Relaxed structures from a DFT study of interstitial H near the interface of Si3N4 on the polar faces of GaN

They can include metastable forms and reference structures, such as a clean host or a free molecule. Learned potentials proposed many of the starting structures, and made any amorphous part.

A periodic cell (Ga75H22N146Si50, charge -1), relaxed in r2SCAN:
293
Lattice="11.4786 0 0 -0.4415 11.4701 0 -0.2932 -0.2245 23.9293" pbc="T T T"
H 7.236 10.335 0.007
N 10.163 1.228 0.438
N 0.035 6.623 0.534
N 9.184 4.396 0.672
N 1.69 0.427 0.823
N 6.995 1.961 0.786
N 3.841 2.708 0.835
N 0.767 3.558 0.827
N 6.131 4.973 0.755
N 3.063 5.767 0.836
N 2.17 8.856 0.811
N 10.54 9.633 0.768
N 4.305 11.089 0.779
N 8.301 7.35 0.911
N 5.257 8.075 0.872
N 7.418 10.41 0.996
Ga 8.738 2.493 1.254
Ga 1.796 7.026 1.341
Ga 10.134 7.837 1.333
Ga 9.234 10.97 1.31
Ga 0.408 1.671 1.355
Ga 5.694 3.164 1.406
Ga 10.95 4.861 1.404
Ga 7.845 5.551 1.444
Ga 4.752 6.257 1.405
Ga 0.844 10.179 1.375
Ga 6.529 0.274 1.453
Ga 3.372 0.896 1.455
Ga 2.587 4.083 1.459
Ga 6.991 8.618 1.526
Ga 3.916 9.336 1.488
N 0.36 1.73 3.326
N 8.798 2.498 3.265
N 10.968 4.81 3.315
N 1.711 7.089 3.316
N 10.105 7.837 3.291
N 0.817 10.118 3.345
N 9.221 10.934 3.285
N 6.533 0.194 3.399
N 3.474 0.941 3.4
N 5.654 3.25 3.362
N 2.574 3.998 3.397
N 7.87 5.529 3.355
N 4.816 6.313 3.371
N 6.989 8.618 3.425
N 3.908 9.362 3.403
Ga 1.683 0.441 3.994
Ga 10.096 1.232 3.994
Ga 7.015 1.991 3.968
Ga 3.901 2.726 4.029
Ga 0.808 3.496 3.993
Ga 9.213 4.263 3.983
Ga 6.098 5.021 4.012
Ga 3.028 5.803 3.982
Ga -0.03 6.578 3.962
Ga 8.324 7.323 3.963
Ga 2.12 8.858 4.019
Ga 10.533 9.646 3.959
Ga 7.458 10.422 4.003
Ga 5.227 8.081 4.052
Ga 4.345 11.152 4.061
N 10.101 1.219 5.949
N 7.013 1.98 5.933
N 0.824 3.488 5.943
N 9.219 4.274 5.932
N 6.099 5.018 5.948
N 3.025 5.798 5.941
N -0.029 6.545 5.879
N 8.297 7.327 5.877
N 10.531 9.644 5.925
N 7.462 10.409 5.949
N 1.69 0.446 5.956
N 3.903 2.732 5.974
N 5.221 8.093 5.984
N 2.126 8.873 5.962
N 4.348 11.153 6.001
Ga 10.099 7.85 6.412
Ga 6.569 0.198 6.612
Ga 3.446 0.956 6.633
Ga 0.387 1.716 6.639
Ga 8.771 2.487 6.596
Ga 5.672 3.231 6.598
Ga 2.583 4.016 6.605
Ga 11.006 4.765 6.59
Ga 7.857 5.543 6.562
Ga 4.782 6.297 6.602
Ga 1.709 7.082 6.583
Ga 7.007 8.62 6.567
Ga 3.888 9.366 6.622
Ga 9.222 10.91 6.639
Ga 0.809 10.147 6.657
H 9.713 6.263 7.791
N 9.937 7.185 8.18
N 8.76 2.496 8.541
N 5.661 3.218 8.544
N 7.816 5.521 8.509
N 4.783 6.291 8.546
N 1.721 7.098 8.526
N 7 8.637 8.51
N 6.559 0.183 8.569
N 3.46 0.97 8.583
N 0.407 1.711 8.607
N 2.589 4.019 8.562
N 11.028 4.72 8.555
N 3.889 9.354 8.56
N 0.832 10.175 8.6
N 9.228 10.94 8.57
Ga 9.202 4.289 9.136
Ga 8.295 7.353 9.146
Ga 5.236 8.088 9.142
Ga 10.098 1.225 9.211
Ga 7.001 1.971 9.192
Ga 3.902 2.747 9.221
Ga 6.103 4.995 9.167
Ga 3.011 5.807 9.201
Ga -0.019 6.584 9.166
Ga 2.108 8.88 9.242
Ga 7.492 10.401 9.204
Ga 4.328 11.139 9.179
Ga 1.719 0.434 9.304
Ga 0.85 3.484 9.257
Ga 10.529 9.585 9.431
N 8.344 7.384 11.046
N 9.2 4.357 11.06
N 6.14 4.995 11.117
N 3.009 5.822 11.149
N -0.049 6.64 11.07
N 5.257 8.062 11.08
N 4.295 11.105 11.12
N 10.069 1.281 11.151
N 6.999 1.971 11.163
N 3.91 2.78 11.181
N 2.143 8.865 11.207
N 7.465 10.415 11.178
N 1.761 0.467 11.299
N 0.84 3.536 11.253
N 10.603 9.898 11.607
Ga 6.5 0.158 11.718
Ga 8.778 2.584 11.706
Ga 10.965 4.879 11.657
Ga 7.876 5.638 11.721
Ga 4.803 6.266 11.707
Ga 10.121 8.007 11.661
Ga 7.015 8.61 11.711
Ga 5.682 3.234 11.783
Ga 1.677 7.078 11.824
Ga 3.937 9.291 11.752
Ga 3.527 0.992 11.854
Ga 0.361 1.721 11.869
Ga 2.605 4.071 11.925
Ga 9.147 11.058 11.961
Ga 0.953 10.16 12.104
H 0.206 1.554 13.409
N 6.104 -0.021 13.548
H 3.901 1.176 13.47
N 8.932 2.958 13.567
N 10.797 5.196 13.593
N 8.073 5.775 13.644
N 5.01 6.107 13.606
N 9.999 7.799 13.603
N 6.991 8.283 13.599
N 2.953 4.273 13.805
N 1.409 7.139 13.751
N 4.075 8.674 13.756
N 5.58 3.15 13.861
N 9.006 0.026 13.984
H -0.014 4.53 14.007
N 1.637 9.832 14.016
H 6.55 3.386 14.1
Si 9.148 4.578 14.087
Si 8.417 7.421 14.135
H 4.277 9.615 14.129
Si 5.508 7.609 14.197
Si -0.221 6.843 14.251
Si 4.562 4.65 14.352
Si 5.535 1.317 14.536
H 0.443 2.66 14.451
Si 2.405 8.333 14.498
H 9.31 10.987 14.506
Si 6.942 11.194 14.64
Si 8.803 1.73 14.736
N 0.554 3.39 15.164
N 7.21 1.389 15.285
Si 2.177 3.898 15.268
Si 0.908 10.594 15.28
N 1.513 0.805 15.519
N 10.678 10.633 15.694
N 9.206 4.332 15.757
N 4.636 0.434 15.908
N 10.081 1.837 15.93
N 3.369 2.726 15.85
N 5.702 7.64 15.913
N 8.479 7.865 15.852
N 6.582 10.171 15.935
N -0.381 6.79 16.014
N 4.713 4.823 16.089
Si 10.613 3.457 16.177
N 2.813 8.028 16.191
Si -0.114 0.801 16.284
Si 3.016 1.165 16.287
H 9.057 5.126 16.366
N 1.958 5.246 16.403
Si 7.046 8.585 16.436
Si 9.812 7.585 16.892
Si 4.387 7.917 16.911
N 1.298 10.031 16.927
Si 5.263 10.855 16.919
H 6.404 2.031 17.041
Si 4.541 3.329 16.977
Si 0.504 5.751 17.148
Si 3.455 5.384 17.203
Si -0.358 10.196 17.314
N 4.257 9.564 17.549
N 11.076 4.206 17.618
Si 2.519 9.155 17.613
N 5.695 2.343 17.715
H 6.814 6.038 17.833
N 2.592 1.343 17.936
N 10.309 8.909 17.949
N -0.147 0.315 18.013
N 9.401 6.433 18.086
N 4.077 6.683 18.108
N 6.861 0.11 18.175
N 3.503 3.991 18.2
N 7.095 8.757 18.154
H 2.039 0.605 18.343
H 8.747 2.131 18.649
N 0.611 6.739 18.592
Si 7.931 5.985 18.788
Si 2.672 2.724 18.936
Si 7.376 10.35 18.88
Si 5.923 1.264 19.145
N 9.64 2.199 19.133
Si 10.064 3.879 19.05
N 8.356 4.419 19.33
N 2.116 8.835 19.348
Si 10.361 0.678 19.424
Si 10.57 6.505 19.369
N 8.981 10.662 19.512
Si 10.114 9.287 19.649
Si 6.506 8.116 19.717
Si 4.282 6.265 19.827
Si 1.61 7.255 19.946
N 4.981 -0.072 19.952
N 1.293 3.017 19.961
N 3.804 2.296 20.13
N 10.928 4.97 20.077
N 5.432 4.891 20.168
N 7.502 6.85 20.245
N 2.569 5.847 20.276
N 9.905 7.76 20.321
N 4.9 7.913 20.278
N 6.641 9.744 20.317
N 6.4 2.465 20.363
Si 7.116 4.03 20.43
N 2.146 0.306 20.512
Si 1.124 4.643 20.61
N -0.024 9.878 20.606
Si 1.723 10.052 20.589
Si 3.779 0.733 20.795
Si 4.897 3.358 20.753
Si 4.785 9.729 20.804
N 10.992 0.925 21.138
Si 1.133 1.587 21.052
H -0.382 10.695 21.117
Si 8.697 7.36 21.468
H 0.17 8.223 21.525
N 0.709 7.357 21.566
N 3.143 9.867 21.682
Si 7.265 10.085 21.914
N 8.367 0.276 22.146
N 7.366 4.291 22.168
N 0.775 4.82 22.318
N 8.208 8.736 22.316
N 4.52 3.628 22.411
N 9.548 6.015 22.358
N 5.535 10.141 22.404
H 7.569 0.811 22.511
N 4.083 0.931 22.471
Si 9.807 1.25 22.501
N 1.68 2.293 22.532
N 10.125 3.025 22.512
H 5.502 6.112 22.558
Si -0.162 6.227 22.646
Si 8.971 4.385 22.83
Si 5.789 4.713 22.938
Si 3.432 2.397 23.044
Si 0.385 3.342 23.038
Si 4.056 10.821 22.961
H 1.94 8.639 23.718
H 10.174 9.396 23.676
H 7.956 7.275 23.829
H 4.988 7.902 23.781

A periodic cell (Ga75H22N146Si50, charge +1), relaxed in r2SCAN:
293
Lattice="11.4786 0 0 -0.4415 11.4701 0 -0.2932 -0.2245 23.9293" pbc="T T T"
H 7.237 10.312 0.024
N 10.159 1.238 0.443
N 0.033 6.634 0.545
N 9.184 4.411 0.686
N 1.687 0.437 0.84
N 6.99 1.975 0.796
N 3.838 2.72 0.839
N 0.762 3.573 0.835
N 6.131 4.988 0.762
N 2.167 8.862 0.827
N 10.538 9.641 0.781
N 4.301 11.096 0.782
N 3.057 5.783 0.867
N 8.304 7.361 0.924
N 5.263 8.085 0.89
N 7.415 10.411 1.013
Ga 8.736 2.509 1.234
Ga 0.406 1.687 1.345
Ga 10.134 7.843 1.338
Ga 9.231 10.98 1.303
Ga 6.524 0.283 1.435
Ga 3.374 0.908 1.448
Ga 5.689 3.181 1.401
Ga 10.951 4.881 1.414
Ga 4.753 6.268 1.406
Ga 1.783 7.036 1.36
Ga 0.843 10.187 1.373
Ga 2.583 4.091 1.458
Ga 7.845 5.567 1.453
Ga 6.997 8.618 1.548
Ga 3.916 9.344 1.487
N 0.363 1.753 3.328
N 8.79 2.522 3.26
N 10.967 4.842 3.339
N 10.105 7.854 3.308
N 9.218 10.949 3.298
N 6.526 0.209 3.393
N 3.472 0.957 3.403
N 5.652 3.271 3.366
N 2.571 4.011 3.404
N 7.874 5.562 3.379
N 4.815 6.325 3.381
N 1.692 7.098 3.351
N 3.908 9.371 3.41
N 0.817 10.13 3.355
N 7 8.618 3.458
Ga 10.093 1.265 3.946
Ga 7.008 2.007 3.944
Ga 10.536 9.65 3.95
Ga 1.682 0.457 3.973
Ga 3.9 2.743 4.02
Ga 0.806 3.522 3.986
Ga 9.209 4.282 3.972
Ga 6.101 5.039 4.013
Ga 3.025 5.815 3.973
Ga -0.051 6.61 4.009
Ga 8.351 7.345 4.01
Ga 5.226 8.089 4.049
Ga 2.122 8.868 4.016
Ga 7.44 10.435 3.974
Ga 4.339 11.165 4.047
N 10.101 1.274 5.927
N 7.005 1.996 5.925
N 0.812 3.524 5.948
N 9.213 4.291 5.93
N 3.023 5.814 5.944
N 10.525 9.666 5.93
N 7.444 10.428 5.943
N 1.687 0.462 5.956
N 3.902 2.75 5.974
N 6.116 5.042 5.959
N -0.066 6.595 5.964
N 8.347 7.36 5.961
N 5.227 8.104 5.989
N 2.126 8.884 5.971
N 4.34 11.166 5.995
Ga 9.21 10.977 6.436
Ga 6.549 0.222 6.588
Ga 3.447 0.974 6.613
Ga 0.395 1.748 6.602
Ga 8.752 2.516 6.566
Ga 5.671 3.254 6.584
Ga 2.581 4.033 6.592
Ga 10.98 4.797 6.582
Ga 7.882 5.566 6.558
Ga 4.784 6.306 6.593
Ga 1.716 7.092 6.59
Ga 10.11 7.886 6.593
Ga 6.998 8.633 6.567
Ga 3.894 9.378 6.606
Ga 0.811 10.16 6.616
H 9.139 9.837 8.16
N 8.761 2.468 8.526
N 5.671 3.241 8.538
N 10.991 4.787 8.537
N 7.885 5.565 8.499
N 4.787 6.285 8.543
N 1.718 7.088 8.535
N 7 8.632 8.522
N 3.902 9.358 8.548
N 9.172 10.793 8.542
N 6.527 0.206 8.557
N 3.444 0.975 8.572
N 0.387 1.711 8.582
N 2.575 4.015 8.554
N 10.116 7.937 8.564
N 0.843 10.152 8.599
Ga 9.206 4.298 9.126
Ga -0.049 6.593 9.138
Ga 8.337 7.349 9.134
Ga 5.231 8.072 9.141
Ga 10.11 1.272 9.197
Ga 6.982 1.983 9.193
Ga 3.901 2.756 9.218
Ga 0.837 3.516 9.241
Ga 6.128 5.019 9.158
Ga 3.013 5.796 9.2
Ga 2.162 8.847 9.229
Ga 7.332 10.397 9.247
Ga 4.299 11.145 9.182
Ga 1.724 0.448 9.291
Ga 10.687 9.63 9.422
N 9.199 4.327 11.045
N 8.347 7.37 11.043
N 10.054 1.208 11.108
N 6.142 4.979 11.107
N 3.003 5.794 11.144
N -0.059 6.628 11.056
N 5.246 8.04 11.075
N 4.274 11.09 11.115
N 6.991 1.956 11.155
N 3.897 2.753 11.17
N 0.825 3.512 11.234
N 2.149 8.827 11.184
N 7.417 10.388 11.182
N 1.716 0.418 11.265
N 10.567 9.732 11.373
Ga 6.461 0.161 11.737
Ga 8.77 2.554 11.695
Ga 10.962 4.857 11.657
Ga 7.87 5.611 11.722
Ga 4.795 6.244 11.711
Ga 6.994 8.569 11.72
Ga 5.665 3.215 11.784
Ga 1.678 7.043 11.824
Ga 10.09 7.87 11.759
Ga 3.937 9.276 11.762
Ga 3.486 0.964 11.874
Ga 0.351 1.696 11.851
Ga 2.605 4.045 11.93
Ga 9.116 10.988 11.905
Ga 0.96 10.101 12.056
H 3.719 1.101 13.445
H 0.166 1.492 13.38
N 8.962 2.934 13.54
N 6.101 -0.006 13.561
N 10.8 5.188 13.584
N 8.086 5.76 13.632
N 5.016 6.093 13.602
N 9.998 7.805 13.644
N 6.987 8.267 13.6
N 1.403 7.12 13.742
N 4.064 8.672 13.746
N 2.954 4.267 13.799
N 9.035 -0.026 13.928
N 5.584 3.124 13.869
H -0.009 4.521 14.005
N 1.578 9.807 13.967
H 6.555 3.38 14.089
Si 9.158 4.558 14.081
H 4.267 9.607 14.135
Si 8.401 7.403 14.163
Si 5.498 7.598 14.204
Si -0.213 6.823 14.277
Si 4.558 4.641 14.362
H 0.455 2.643 14.461
Si 2.39 8.322 14.491
H 9.332 10.951 14.489
Si 5.616 1.326 14.601
Si 6.965 11.16 14.625
Si 8.849 1.706 14.713
N 0.555 3.391 15.15
N 7.274 1.362 15.283
Si 2.179 3.896 15.271
Si 0.9 10.589 15.26
N 1.526 0.797 15.503
N 9.206 4.308 15.745
N 10.674 10.633 15.677
N 3.375 2.729 15.847
N 4.665 0.452 15.91
N 10.107 1.824 15.905
N 5.696 7.638 15.911
N 8.469 7.843 15.863
N 6.595 10.161 15.931
N -0.385 6.775 16.02
N 4.713 4.824 16.089
Si 10.62 3.448 16.178
N 2.808 8.03 16.173
Si -0.096 0.793 16.286
Si 3.025 1.168 16.282
H 9.032 5.093 16.36
N 1.956 5.246 16.397
Si 7.041 8.575 16.451
Si 9.808 7.571 16.905
Si 4.378 7.917 16.908
N 1.292 10.016 16.897
Si 5.277 10.853 16.928
Si 4.543 3.333 16.986
H 6.437 2.061 17.078
Si 3.45 5.385 17.206
Si 0.505 5.74 17.16
Si -0.362 10.185 17.301
N 4.25 9.567 17.532
N 11.078 4.198 17.616
Si 2.514 9.158 17.61
N 5.701 2.355 17.725
H 6.814 6.035 17.843
N 2.593 1.344 17.928
N 10.304 8.904 17.943
N -0.141 0.304 18.004
N 9.4 6.421 18.094
N 4.066 6.688 18.106
N 6.857 0.11 18.177
N 3.498 3.992 18.199
N 7.088 8.757 18.16
H 2.049 0.602 18.342
N 0.609 6.738 18.593
H 8.738 2.129 18.667
Si 7.929 5.98 18.802
Si 2.673 2.722 18.938
Si 7.375 10.351 18.887
N 9.647 2.194 19.119
Si 10.064 3.875 19.057
Si 5.915 1.265 19.158
N 8.358 4.414 19.341
N 2.11 8.842 19.34
Si 10.365 0.674 19.42
Si 10.57 6.501 19.378
N 8.983 10.662 19.506
Si 10.113 9.287 19.648
Si 6.505 8.115 19.727
Si 4.28 6.267 19.831
Si 1.609 7.26 19.947
N 4.979 -0.076 19.956
N 1.301 3.019 19.967
N 3.818 2.29 20.119
N 10.932 4.967 20.08
N 5.432 4.892 20.17
N 2.569 5.851 20.276
N 7.502 6.852 20.254
N 9.903 7.762 20.322
N 4.896 7.914 20.278
N 6.643 9.745 20.323
N 6.404 2.462 20.376
Si 7.118 4.027 20.441
N 2.144 0.312 20.511
Si 1.13 4.646 20.615
N -0.026 9.882 20.601
Si 1.72 10.057 20.588
Si 3.778 0.732 20.798
Si 4.899 3.359 20.758
Si 4.783 9.727 20.809
N 10.991 0.93 21.137
Si 1.132 1.591 21.056
H -0.386 10.694 21.118
Si 8.697 7.368 21.475
H 0.169 8.229 21.524
N 0.709 7.365 21.566
N 3.139 9.87 21.682
Si 7.263 10.089 21.921
N 8.365 0.282 22.146
N 7.364 4.299 22.178
N 0.778 4.828 22.325
N 8.21 8.742 22.328
N 4.517 3.635 22.415
N 9.55 6.024 22.367
N 5.532 10.142 22.411
H 7.559 0.827 22.476
N 4.078 0.936 22.475
Si 9.804 1.258 22.492
N 1.674 2.296 22.541
N 10.12 3.033 22.521
H 5.495 6.123 22.562
Si -0.159 6.236 22.648
Si 8.97 4.396 22.835
Si 5.786 4.725 22.939
Si 3.428 2.404 23.045
Si 0.381 3.351 23.041
Si 4.051 10.824 22.959
H 1.935 8.633 23.734
H 10.171 9.399 23.688
H 7.957 7.293 23.842
H 5.007 7.917 23.799

A periodic cell (Ga75H22N146Si50, charge +1), relaxed in r2SCAN:
293
Lattice="11.4786 0 0 -0.4415 11.4701 0 -0.2932 -0.2245 23.9293" pbc="T T T"
H 7.244 10.302 0.022
N 10.161 1.23 0.444
N 0.033 6.626 0.545
N 9.184 4.4 0.685
N 1.687 0.431 0.844
N 6.994 1.964 0.8
N 3.841 2.711 0.837
N 0.762 3.562 0.835
N 6.133 4.978 0.761
N 2.168 8.855 0.829
N 10.539 9.634 0.778
N 4.304 11.091 0.781
N 3.059 5.774 0.881
N 8.303 7.353 0.924
N 5.268 8.079 0.887
N 7.419 10.403 1.012
Ga 8.74 2.496 1.243
Ga 10.133 7.838 1.335
Ga 9.233 10.971 1.309
Ga 6.529 0.272 1.442
Ga 3.375 0.899 1.448
Ga 0.402 1.676 1.352
Ga 5.692 3.171 1.401
Ga 10.95 4.87 1.409
Ga 4.761 6.262 1.399
Ga 1.782 7.028 1.356
Ga 0.841 10.181 1.375
Ga 2.582 4.076 1.453
Ga 7.847 5.557 1.453
Ga 3.92 9.338 1.482
Ga 7.001 8.614 1.552
N 0.356 1.737 3.335
N 8.798 2.499 3.268
N 10.967 4.824 3.333
N 10.104 7.846 3.304
N 9.223 10.933 3.295
N 6.535 0.194 3.4
N 3.476 0.943 3.404
N 5.655 3.258 3.366
N 2.57 3.99 3.4
N 7.878 5.546 3.377
N 4.826 6.317 3.375
N 1.694 7.086 3.356
N 3.914 9.362 3.405
N 0.815 10.121 3.356
N 7.005 8.611 3.46
Ga 7.014 1.994 3.949
Ga 3.039 5.793 3.936
Ga 1.683 0.449 3.975
Ga 10.092 1.232 3.985
Ga 3.905 2.728 4.018
Ga 0.802 3.503 3.985
Ga 9.21 4.261 3.972
Ga 6.107 5.026 4.01
Ga -0.062 6.594 3.989
Ga 8.351 7.332 4.006
Ga 5.233 8.083 4.046
Ga 2.127 8.867 3.997
Ga 10.532 9.643 3.967
Ga 7.46 10.426 3.998
Ga 4.348 11.156 4.048
N 7.007 1.986 5.926
N 0.81 3.504 5.949
N 9.214 4.269 5.929
N 3.05 5.777 5.92
N -0.069 6.569 5.948
N 10.536 9.64 5.938
N 1.691 0.452 5.958
N 10.094 1.218 5.954
N 3.904 2.737 5.976
N 6.119 5.03 5.958
N 8.346 7.341 5.954
N 5.23 8.096 5.987
N 2.137 8.864 5.961
N 7.46 10.412 5.956
N 4.345 11.156 5.997
Ga 1.737 7.041 6.439
Ga 6.565 0.208 6.59
Ga 3.45 0.961 6.614
Ga 0.378 1.725 6.615
Ga 8.762 2.486 6.578
Ga 5.676 3.241 6.583
Ga 2.576 4.008 6.579
Ga 10.975 4.774 6.577
Ga 7.887 5.549 6.556
Ga 4.799 6.301 6.58
Ga 10.1 7.871 6.59
Ga 7.009 8.626 6.568
Ga 3.901 9.37 6.601
Ga 0.816 10.151 6.606
Ga 9.22 10.906 6.607
H 0.998 7.942 8.178
N 8.754 2.489 8.534
N 5.66 3.247 8.539
N 2.557 4.05 8.548
N 10.973 4.76 8.536
N 7.872 5.569 8.498
N 4.77 6.311 8.536
N 1.614 7.171 8.479
N 7.001 8.633 8.516
N 3.92 9.378 8.549
N 6.559 0.202 8.555
N 3.443 0.977 8.575
N 0.388 1.725 8.593
N 10.117 7.894 8.552
N 0.835 10.132 8.6
N 9.226 10.902 8.571
Ga 9.18 4.284 9.131
Ga 8.326 7.358 9.121
Ga 10.083 1.224 9.198
Ga 6.99 1.986 9.188
Ga 3.894 2.759 9.214
Ga 0.822 3.503 9.249
Ga 6.126 5.021 9.156
Ga 3.06 5.771 9.217
Ga -0.157 6.522 9.194
Ga 5.25 8.098 9.15
Ga 7.451 10.403 9.191
Ga 4.341 11.174 9.178
Ga 1.704 0.454 9.285
Ga 2.23 8.993 9.331
Ga 10.548 9.68 9.305
N 8.346 7.38 11.034
N 10.06 1.245 11.136
N 9.194 4.343 11.053
N 6.133 4.995 11.104
N 2.992 5.823 11.129
N -0.064 6.627 11.079
N 5.245 8.059 11.082
N 4.279 11.104 11.112
N 6.989 1.971 11.153
N 3.889 2.77 11.164
N 0.824 3.527 11.24
N 2.164 8.846 11.226
N 7.431 10.4 11.158
N 1.714 0.427 11.261
N 10.558 9.744 11.328
Ga 6.48 0.167 11.721
Ga 8.77 2.566 11.704
Ga 10.952 4.853 11.684
Ga 7.867 5.627 11.723
Ga 4.799 6.266 11.713
Ga 10.084 7.903 11.749
Ga 7.004 8.593 11.711
Ga 5.663 3.223 11.78
Ga 1.667 7.058 11.835
Ga 3.96 9.305 11.802
Ga 3.484 0.973 11.867
Ga 0.347 1.708 11.858
Ga 2.596 4.053 11.931
Ga 9.124 11.006 11.884
Ga 0.924 10.118 12.047
H 3.722 1.115 13.439
H 0.213 1.51 13.393
N 6.103 -0.001 13.548
N 8.946 2.95 13.553
N 10.79 5.197 13.599
N 8.078 5.774 13.636
N 5.004 6.106 13.6
N 9.996 7.818 13.637
N 6.985 8.28 13.595
N 1.401 7.126 13.744
N 2.949 4.279 13.794
N 4.065 8.689 13.76
N 9.03 -0.013 13.933
N 5.579 3.133 13.862
H -0.022 4.531 14.028
N 1.565 9.813 13.967
H 6.551 3.384 14.082
Si 9.144 4.57 14.094
Si 8.4 7.418 14.16
Si 5.499 7.609 14.206
H 4.267 9.617 14.166
Si -0.22 6.834 14.278
Si 4.555 4.648 14.358
H 0.449 2.651 14.46
Si 2.383 8.334 14.495
H 9.328 10.961 14.488
Si 5.61 1.328 14.59
Si 6.962 11.166 14.62
Si 8.841 1.711 14.715
N 0.55 3.398 15.15
N 7.263 1.367 15.281
Si 2.174 3.903 15.268
Si 0.892 10.595 15.263
N 1.519 0.802 15.506
N 10.668 10.638 15.683
N 3.37 2.734 15.84
N 9.2 4.321 15.757
N 4.659 0.454 15.901
N 10.1 1.831 15.91
N 5.696 7.641 15.912
N 8.469 7.854 15.862
N 6.589 10.165 15.926
N -0.386 6.785 16.021
N 4.71 4.829 16.085
Si 10.614 3.455 16.18
N 2.804 8.035 16.174
Si -0.103 0.798 16.29
Si 3.02 1.173 16.278
H 9.038 5.107 16.375
N 1.954 5.252 16.395
Si 7.04 8.582 16.45
Si 9.806 7.579 16.907
Si 4.377 7.92 16.908
N 1.289 10.021 16.899
Si 5.273 10.858 16.924
Si 4.539 3.335 16.981
H 6.431 2.061 17.072
Si 3.447 5.388 17.204
Si 0.503 5.746 17.16
Si -0.365 10.191 17.305
N 4.248 9.571 17.53
N 11.078 4.203 17.618
Si 2.511 9.163 17.611
N 5.696 2.355 17.72
H 6.813 6.038 17.841
N 2.594 1.346 17.924
N 10.303 8.909 17.947
N -0.143 0.31 18.008
N 9.399 6.426 18.093
N 4.065 6.691 18.104
N 6.856 0.113 18.174
N 3.495 3.994 18.195
N 7.087 8.761 18.158
H 2.053 0.603 18.339
N 0.608 6.741 18.593
H 8.739 2.133 18.668
Si 7.928 5.982 18.8
Si 2.672 2.723 18.936
Si 7.374 10.354 18.886
N 9.646 2.197 19.123
Si 10.064 3.878 19.058
Si 5.913 1.266 19.154
N 8.358 4.417 19.339
N 2.11 8.843 19.341
Si 10.363 0.677 19.424
Si 10.569 6.504 19.378
N 8.981 10.664 19.508
Si 6.505 8.117 19.725
Si 10.112 9.288 19.652
Si 4.28 6.268 19.83
Si 1.609 7.26 19.947
N 4.979 -0.077 19.953
N 1.3 3.019 19.966
N 3.817 2.291 20.117
N 10.932 4.969 20.081
N 5.431 4.893 20.169
N 2.568 5.851 20.275
N 7.501 6.852 20.252
N 9.902 7.762 20.324
N 4.896 7.915 20.276
N 6.642 9.746 20.322
N 6.403 2.464 20.371
Si 7.118 4.027 20.438
N 2.144 0.312 20.507
Si 1.129 4.646 20.615
N -0.026 9.881 20.605
Si 1.719 10.057 20.589
Si 3.778 0.731 20.795
Si 4.898 3.359 20.755
Si 4.783 9.727 20.808
N 10.991 0.929 21.138
Si 1.132 1.589 21.054
H -0.386 10.695 21.121
Si 8.696 7.365 21.475
H 0.168 8.227 21.526
N 0.708 7.362 21.567
N 3.139 9.869 21.682
Si 7.263 10.087 21.921
N 8.365 0.279 22.148
N 7.365 4.294 22.175
N 0.779 4.823 22.326
N 8.208 8.739 22.328
N 4.517 3.631 22.414
N 9.549 6.02 22.367
N 5.532 10.139 22.41
H 7.561 0.823 22.486
N 4.08 0.933 22.473
Si 9.804 1.253 22.496
N 1.677 2.293 22.539
N 10.122 3.028 22.521
H 5.496 6.117 22.564
Si -0.161 6.231 22.647
Si 8.971 4.39 22.835
Si 5.789 4.718 22.938
Si 3.43 2.399 23.043
Si 0.382 3.345 23.04
Si 4.053 10.822 22.958
H 1.933 8.627 23.735
H 10.172 9.395 23.685
H 7.953 7.284 23.843
H 5.016 7.914 23.796
